- C2H2N2O (Pnma), at 3 GPa: evGW0@r2SCAN computed band gap 7.21 eV
- RaPbCl6 (R-3): MS1 computed band gap 1.71 eV
- In₃GaTeS₃ (Pm, #6), +0.5% biaxial strain in the (001) plane: vdW-DF-cx computed band gap 1.14 eV
- Lu₃PBi₂ (P3̄m1, #164), -0.75% biaxial strain in the (0001) plane: TASK computed band gap 0.00 eV
- Ti₄AlN₃ MAX phase, +3% biaxial strain in the (10-10) plane, other dimensions held: DFT-r2SCAN computed band gap 0.00 eV; vs expt.: unstrained Ti4AlN3 (P63/mmc): band gap = 0 eV (a metal, no gap)
- Pb₄HgS₅ (I4/mmm, #139): DFT-r2SCAN computed band gap 0.28 eV
- C₆H₈O₅ (P2/c, #13), at 1 GPa: RS-DDH computed band gap 5.36 eV
- Nb₂FeNi₉ (P4/mmm, #123): HISS computed band gap 0.00 eV
- Y₂HfCu₆ (P6/mmm, #191): AM05 computed band gap 0.00 eV
- KRuAlH6 (P312): GW (G0W0@r2SCAN) computed band gap 3.62 eV
- Mn2FePtNi8 (Cm), -1.6% biaxial strain in the (100) plane: HISS computed band gap 0.00 eV
- Zn2HfPbO6 (R3), on the lattice of Zn2HfSnO6: DFT-HSE06 computed band gap 2.74 eV
- Mg₃ZnO₄ (Pmmm, #47), -1% biaxial strain in the (100) plane: HSE06@PBE computed band gap 5.00 eV
- NbS (niobium monosulfide) (P6̄m2, #187), +1% biaxial strain in the (10-10) plane: PBEsol+DMFT computed band gap 0.00 eV
- δ-AuSn, +1.5% uniaxial strain along [0001]: DFT-HSE06 computed band gap 0.00 eV; vs expt.: unstrained AuSn (B8_1, P63/mmc): band gap = 0 eV (a metal, no gap)
- NaCuCdS2 (P3m1), at 4.5 GPa: DSH computed band gap 2.16 eV
- Zn₇S₃Se₄ (Imm2, #44): DFT-HSE06 computed band gap 2.58 eV
- MgHfTiO₅ (Cmc2₁, #36): DFT-PBEsol computed band gap 3.25 eV
- CdN₃ (P2₁/c, #14): r2SCAN+D3(BJ) computed band gap 1.54 eV
- RuN₃O₃I (P6₃mc, #186), on the lattice of RuN3O3Br: mTASK computed band gap 1.52 eV
- Tl₃AsS₃ (R3m, #160), +1.6% biaxial strain in the (0001) plane, other dimensions held: GW (G0W0@PBE) computed band gap 1.46 eV
- La₈Sb₃As₂S₃ (C2/m, #12), -0.5% uniaxial strain along [001]: HSEsol+SOC computed band gap 0.00 eV
- C8H7BrS2 (P-1): DD-r2SCANH computed band gap 3.35 eV
- LaAgSeSO₈ (P3m1, #156), +2.4% biaxial strain in the (0001) plane: HSEsol computed band gap 4.72 eV
- C3H6N8O6 (P-1): r2SCAN+rVV10 computed band gap 2.05 eV
- Ru2P2SeS (P-1), P-1 order with 36% unlike pairs: M06-HF computed band gap 5.49 eV
- Cd2LaRh (Cmcm): OFR2 computed band gap 0.00 eV
- La₂Rh₃Ag (R3̄m, #166): DFT-HSE06 computed band gap 0.00 eV
- MnPt2Se6 (C2/m), spins alternating (110) planes: DFT-HSE06 computed band gap 0.00 eV
- NaGaTe₂ (P4̄m2, #115), -1% biaxial strain in the (001) plane: HLE17 computed band gap 0.82 eV
- TiGe (Cmmm, #65): DFT-r2SCAN computed band gap 0.00 eV
- γ-cesium lead triiodide (Pnma, #62), +1.5% biaxial strain in the (001) plane: DFT-r2SCAN computed band gap 2.83 eV